DFT results

PBEsol predicts that Pca2₁ HfO$_{2}$ with 6.25% Li on cation sites, compensated by vacancies on 4.69% of O sites (zero pressure, one Hf$_{30}$Li$_{2}$O$_{61}$ SQS) (remark: not checked against measurements) has a direction-averaged optical permittivity of 4.92.